## K2Li4UO6 in P-3m1
DFT (r2SCAN) results
enthalpy of formation: -2.31 eV atom⁻¹

## Y<sub>2</sub>SeH<sub>4</sub> in R-3m, No. 166
vdW-DF-C09 results
enthalpy of formation: -1.17 eV atom⁻¹

## ordered Hf<sub>0.5</sub>Ti<sub>2.5</sub>C in Pm, No. 6
PET-OMat-S (machine-learned potential) results
enthalpy of formation: -0.45 eV atom⁻¹

## rubidium zinc hydride Rb<sub>2</sub>ZnH<sub>4</sub> in I4/mmm, No. 139
DFT (LDA) results
remark: doubtful: it includes the strain energy of another functional's geometry
enthalpy of formation: -0.24 eV atom⁻¹

## Ca<sub>2</sub>Ni<sub>3</sub> intermetallic in P-3m1, No. 164
DFT-PBEsol results
enthalpy of formation: -0.12 eV atom⁻¹

## SnW3S3Se5 in P3m1
TPSS results
remark: doubtful: it includes the strain energy of another functional's geometry
enthalpy of formation: -0.43 eV atom⁻¹

## Ni<sub>2</sub>Cu<sub>4</sub>Al intermetallic in R3m, No. 160
OFR2 results
remark: doubtful: it includes the strain energy of another functional's geometry
enthalpy of formation: -0.04 eV atom⁻¹

## CCl<sub>3</sub>F in Pnma, No. 62
r2SCAN+D3(BJ) results
enthalpy of formation: -0.72 eV atom⁻¹

## TiPd2Cu4 in C2/m
DFT-PBEsol results
enthalpy of formation: -0.26 eV atom⁻¹

## CaHgSn in P63/mmc
hybrid DFT (HSE06) results
remark: doubtful: it relaxed to a cell whose proportions differ from the given one's by over 8%
enthalpy of formation: -0.50 eV atom⁻¹

## rhodium nickel phosphide RhNiP in P4/nmm, No. 129
WC results
remark: doubtful: it includes the strain energy of another functional's geometry
enthalpy of formation: -0.70 eV atom⁻¹

## Ti<sub>4</sub>Co<sub>5</sub>Al intermetallic in P4/mmm, No. 123
PET-OMat-S (machine-learned potential) results
enthalpy of formation: -0.45 eV atom⁻¹

## ScCu<sub>4</sub>Sn intermetallic in F-43m, No. 216
r2SCAN-L results
enthalpy of formation: -0.18 eV atom⁻¹

## CoPt<sub>3</sub> intermetallic in I4/mmm, No. 139
DFT (r2SCAN) results
enthalpy of formation: -0.10 eV atom⁻¹

## potassium actinium osmium selenide KAc<sub>2</sub>OsSe<sub>6</sub> in Fm-3m, No. 225
DFT (r2SCAN) results
enthalpy of formation: -0.99 eV atom⁻¹

## ordered Mg<sub>0.5</sub>Cd<sub>0.5</sub>Pd<sub>2</sub>Ga in P4/mmm, No. 123
r2SCAN+rVV10 results
enthalpy of formation: -0.61 eV atom⁻¹